DFT results

hexagonal Zn<sub>6</sub>Au<sub>4</sub>Sr [P-6m2] / DFT-r2SCAN / elastic constant (C11) 115 GPa / elastic constant (C12) 88.9 GPa / elastic constant (C13) 79.6 GPa / elastic constant (C33) 129 GPa / elastic constant (C44) 23.1 GPa
Sr3Cu2Au4 [C2/m] / DFT-r2SCAN / elastic constant (C46) 3.4 GPa
orthorhombic Ag<sub>2</sub>S [Cmcm] / DFT-r2SCAN / elastic constant (C11) 118 GPa / elastic constant (C12) 55.9 GPa / elastic constant (C13) 31.9 GPa / elastic constant (C22) 50.8 GPa / elastic constant (C23) 18.7 GPa / elastic constant (C33) 29.8 GPa
monoclinic CH<sub>3</sub>KO<sub>4</sub>S [P2<sub>1</sub>/c] / r2SCAN+rVV10 / elastic constant (C11) 30.3 GPa / elastic constant (C12) 12.5 GPa / elastic constant (C13) 15.8 GPa / elastic constant (C22) 44.6 GPa / elastic constant (C23) 11.6 GPa / elastic constant (C33) 46.9 GPa